## 4H-SiC (space group P63mc), P on C's site next to a vacancy of C, 4H polytype, charge -1, on the C site with 4 Si at 1.88 to 1.90 Å
r2SCAN results
Bader charge of C (mean over 2 atoms 3.3 Å from the defect's centre): -2.73 e
Bader charge of Si (one atom 3.4 Å from the defect's centre, the lower in value of 2 sorts there): 1.68 e
Bader charge of Si (one atom 3.4 Å from the defect's centre, the higher in value of 2 sorts there): 1.74 e
Bader charge of Si (one atom 4.6 Å from the defect's centre, the lower in value of 2 sorts there): 1.80 e
Bader charge of Si (one atom 4.6 Å from the defect's centre, the higher in value of 2 sorts there): 2.74 e

## (2×1)-reconstructed Si(100) surface with each dimer atom capped by one H, C atom (in C13H17HfO; bonded to 3 H and C; 6.1 Å above the adsorbate-free surface's top heavy atom) of the adsorbed product of the step Si-H* + Hf(MeCp)2Me(OMe) → Si-Hf(MeCp)2(OMe)* + CH4, coverage 0.85 × 10¹⁴ cm⁻²
r2SCAN on r2SCAN+rVV10 geometries results
remark: the product may have lower forms
Bader charge of C (ground state): 0.03 e
Bader charge of C (with the core hole, counting its charge): -1.15 e
adsorbate's gain of Bader electrons with the core hole (which overstates the charge transfer): 0.21